Computed values

InGa2AlP4 (P3m1), on the lattice of InGa2AlAs4 / HSE06 (remark: without LO-TO splitting) / highest optical phonon frequency at Γ 397 cm⁻¹